Task: estimate the rVV10 result for Se$_\text{Br}$ in orthorhombic titanium oxybromide (#59) (1/8 substitution).
Answer: mean density of states in a window of roughly ±0.4 eV centred on E$_{F}$ 0.748 states/eV per atom

Q: What does DFT-PBEsol give for the (110) surface of YZr2Ga (Cmcm) (4.2 Å film)?
A: The specific surface energy is 1.65 J/m².